Calculated properties

LiAgF6 in R-3 was studied in HSE, where its calculated direct gap E_g^dir equals 3.36 eV and its calculated energy gap including spin-orbit interaction equals 3.36 eV.
SrY3Si4 in Imm2 was studied in r2SCAN+rVV10 (remark: the magnetic order is undecided), where its net magnetic moment μ equals 0.07 μ_B/atom.
Within r²SCAN, AgKMgO4Si in Pc, No. 7 is found to have a shear modulus of elasticity of 31 GPa and an elastic modulus of 81 GPa.
Within r²SCAN, C3Mo3Nb in Pm-3m, No. 221 is found to have an E_f of -0.15 eV/atom.
Within r2SCAN+rVV10, BiI3Ra3 in Pm-3m, No. 221 is found to have a net magnetic moment μ of 0.00 μ_B/atom.
Within r2SCAN+rVV10, Ba2La2O5 in P-3m1 is found to have an E_f of -3.19 eV/atom.
trirutile-type NiO6Ta2 was studied in r2SCAN+U, with HSE06's ε∞, where its highest Γ-point phonon frequency including LO–TO splitting equals 886 cm⁻¹.
As2FeGaO8 in I-4, No. 82 was studied in r2SCAN+U, where its compression modulus equals 21 GPa.